First-principles data

compound & space group & case & theory & remark & result \\
\hline
FeCo$_{7}$ & Fm$\bar{3}$m & -1% biaxial strain parallel to (001) & GGA-PBEsol & - & E(ε) − E(0) 2.157 meV per atom; avg. in-plane stress (+ = tension) -3.176 GPa \\
Cd4Te3S & Pm-3m & - & SCAN & - & formation energy from the elements -0.34 eV atom⁻¹ \\
K2HgSiSe4 & I-42m & - & HLE16 & - & computed smallest valence-to-conduction band gap at the same k-point 2.561 eV \\
Ga2Al2As3Sb & R3m & on the lattice of Ga2Al2P3Sb & PET-MAD-S 1.6 (machine-learned potential) & - & bulk modulus K 89 GPa \\
Ti2VRuN4 & P-6m2 & - & HSE & - & computed VBM–CBM gap 0.00 eV \\
VMo$_{2}$TaSe$_{8}$ & P3m1 & uniaxial strain ∥ [11$\bar{2}$0]: +1.5% & HSE & - & net magnetic moment μ 0.13 μB per atom \\
LaAlF$_{6}$ & Fm$\bar{3}$m & uniaxial strain ∥ [110]: -1% & HSE & - & computed VBM–CBM gap 9.27 eV \\
Cs$_{2}$Na$_{2}$HfSe$_{4}$ & C222 & - & MACE-MPA-0 (machine-learned potential) & without LO-TO splitting & ω$_{max}$(Γ) 243 cm-1 \\
Ta$_{2}$MoSi$_{2}$C$_{5}$ & P3m1 & - & PET-OMat-S (machine-learned potential) & - & formation energy from the elements 0.11 eV atom⁻¹ \\
perovskite Ti$_{3}$AlN & - & uniaxial strain ∥ [001]: +1.2% & HSE & - & computed VBM–CBM gap 0.00 eV \\
ordered CdS₀.₂Se₀.₂Te₀.₆ & R3m & - & GW (G₀W₀@r2SCAN) & - & computed smallest valence-to-conduction band gap at the same k-point 1.030 eV \\
CdSrPBr & R3m & - & PET-OMat-S (machine-learned potential) & without LO-TO splitting & ω$_{max}$(Γ) 249 cm-1 \\